Formula	System	Theory	Remark	Result
densified amorphous SiO2	reaction Si-O + H2O → Si-OH + H-O of one molecule with one Si-O bond, at one 1.63 Å bond picked as typical, with the attacked Si bonded to 4 O, and the leaving O to 2 Si at an angle of 131° to the bond	r2SCAN+rVV10	barely checked against measurements; the glass is a bond-switching model; other bonds change too; probably about 0.2 eV too low, to judge by coupled cluster on molecules; includes the molecule's move from another atom, where it may react more easily; the attacked bond doesn't fully break	E$_{act}$ with respect to the molecule's most favorable state next to the bond 1.77 eV
H-passivated Si(110), one H per top Si	reaction Si-H* + SiMe3(NMe2) → Si-SiMe3* + HNMe2 (ligand exchange on a hydrogen-ended surface), slab model with a 1.25 nm² lateral cell	r2SCAN+rVV10	not checked against measurements	activation energy from the adsorbed state 1.62 eV; transition-state energy relative to the separated reactants 1.21 eV; reverse barrier height with respect to the products in their adsorbed state 1.17 eV; overall kinetic barrier for reaction and desorption (largest cumulative climb between any state and a later one) 1.62 eV